Computed values

1. TaMo2Pt (space group P42/mmc): EAM (force field) (remark: without LO-TO splitting) highest zone-center phonon frequency 322 cm⁻¹
2. cubic BAs (space group F-43m), (001) biaxial strain, ε = -1.5%: DFT-PBE hole mass (harmonic mean over directions) 0.228 m_e, energy relative to the unstrained cell 6.560 meV/atom, mean in-plane stress, positive in tension -4.795 GPa